Simulation summary

## Ga4AlAs5 in Imm2
optB88-vdW results
remark: doubtful: the gap is so narrow that the bands may be inverted
electron band mass: 0.02 m_e

## Mg₆As₂PBr₃ in R32, No. 155
GGA-PBEsol results
electron band mass: 0.20 m_e

## InAlO₃ in R3c, No. 161
GGA-PBEsol results
electron band mass: 0.28 m_e

## Al5Ga3Te3Se3S2 in Pm
PBE+D4 results
remark: doubtful
electron band mass: 0.48 m_e